Simulation summary

| formula | space group | case | theory | ⁷³Ge quadrupolar coupling constant [MHz] | N↑ − N↓ in the atom's Voronoi cell [electrons] |
|---|---|---|---|---|---|
| rutile germanium oxide | P4<sub>2</sub>/mnm | Y incorporated on the Ge sublattice, charge 0, spin 1/2, about Cs symmetry, nucleus: Ge with 6 O at 1.83 to 1.96 Å, 1.96 Å from the atom with the most spin | PBEsol on HSE06 geometries | 12.5 | -0.005 |